{"compound": "S-exchanged, initially bare MgO(100) (5.7 O nm⁻² replaced)", "system": "1.41 nm² surface cell", "method": "r²SCAN+rVV10", "remark": "a rebuilt layer, which a real surface needn't reach", "avg. Bader partial charge prior to modification, surface Mg binding 1 added S [e]": 1.74, "average Bader charge on surface Mg atoms with 1 added S, after surface modification [e]": 1.73, "⟨d(Mg–O)⟩ of the intact back bonds before modification for surface Mg bonded to 1 of the added S atoms [Å]": 2.096, "post-modification average Mg–O back-bond distance (unbroken bonds) at surface Mg sites with 1 added S [Å]": 2.083}
{"compound": "initially bare 4H-SiC(11-20), after adsorbing 7.5 HBr per nm²", "system": "1.07 nm² cell", "method": "r²SCAN+rVV10", "avg. Bader partial charge prior to modification, surface Si binding 1 added Br [e]": 2.75, "average Bader charge on surface Si atoms with 1 added Br, after surface modification [e]": 2.87, "⟨d(Si–C)⟩ of the intact back bonds before modification for surface Si bonded to 1 of the added Br atoms [Å]": 1.792, "post-modification average Si–C back-bond distance (unbroken bonds) at surface Si sites with 1 added Br [Å]": 1.858}
{"compound": "Br adsorbed on clean Si(111)-2×2 (adatom and rest-atom structure), 2.6 atoms/nm²", "system": "1.53 nm² surface cell", "method": "r²SCAN+rVV10", "avg. Bader partial charge prior to modification, surface Si binding 1 added Br [e]": 0.29, "average Bader charge on surface Si atoms with 1 added Br, after surface modification [e]": 0.57, "average backbond length to Si before the modification for surface Si bound to 1 of the added Br (intact backbonds only) [Å]": 2.384, "mean Si–Si back-bond length after modification, intact back bonds of surface Si bonded to 1 added Br [Å]": 2.387}
{"compound": "(0001)-oriented α-phase Al₂O₃ (initially adsorbate-free) with 2 Br substituted per O removed, at 2.9 O removed per nm²", "system": "1.37 nm² surface cell", "method": "r²SCAN+rVV10", "remark": "a rebuilt layer, which a real surface needn't reach", "mean Bader charge on the unmodified surface, lifted Al bonded to 2 added Br [e]": 2.60, "mean q_Bader(Al) after modification, lifted surface Al bonded to 2 added Br atoms [e]": 2.49}
{"compound": "H-covered Rh(100) at a coverage of 7.0 H atoms/nm², starting from the clean surface", "system": "1.15 nm² surface cell", "method": "r²SCAN+rVV10", "remark": "its electronic state is in doubt", "avg. Bader partial charge prior to modification, surface Rh binding 2 added H [e]": -0.04, "average Bader charge on surface Rh atoms with 2 added H, after surface modification [e]": 0.09, "average backbond length to Rh before the modification for surface Rh bound to 2 of the added H (intact backbonds only) [Å]": 2.650, "mean Rh–Rh back-bond length after modification, intact back bonds of surface Rh bonded to 2 added H [Å]": 2.667}
{"compound": "H-covered Au(100) at a coverage of 8.9 H atoms/nm², starting from the clean surface", "system": "1.34 nm² surface cell", "method": "r²SCAN+rVV10", "avg. Bader partial charge prior to modification, surface Au binding 1 added H [e]": -0.05, "average Bader charge on surface Au atoms with 1 added H, after surface modification [e]": 0.03, "average backbond length to Au before the modification for surface Au bound to 1 of the added H (intact backbonds only) [Å]": 2.891, "mean Au–Au back-bond length after modification, intact back bonds of surface Au bonded to 1 added H [Å]": 2.895}
{"compound": "surface obtained by adsorbing 5.5 HF per nm² on the bare (001) face of anatase TiO₂", "system": "1.28 nm² surface cell", "method": "r²SCAN+rVV10", "remark": "a rebuilt layer, which a real surface needn't reach; the starting surface has a lower form", "avg. Bader partial charge prior to modification, surface Ti binding 1 added F [e]": 2.29, "average Bader charge on surface Ti atoms with 1 added F, after surface modification [e]": 2.37, "⟨d(Ti–O)⟩ of the intact back bonds before modification for surface Ti bonded to 1 of the added F atoms [Å]": 1.944, "post-modification average Ti–O back-bond distance (unbroken bonds) at surface Ti sites with 1 added F [Å]": 1.933}
{"compound": "bare InP(110) following iodine adsorption, 10.9 × 10¹⁴ cm⁻² I added", "system": "1.47 nm² surface cell", "method": "r²SCAN+rVV10", "remark": "a rebuilt layer, which a real surface needn't reach", "mean Bader charge on the unmodified surface, lifted In bonded to 4 added I [e]": 0.87, "mean q_Bader(In) after modification, lifted surface In bonded to 4 added I atoms [e]": 1.16, "mean d(In–P) of intact back bonds before modification (lifted surface In bearing 4 added I) [Å]": 2.509, "mean intact In–P back-bond length after modification for a raised surface In atom bound to 4 added I [Å]": 2.675}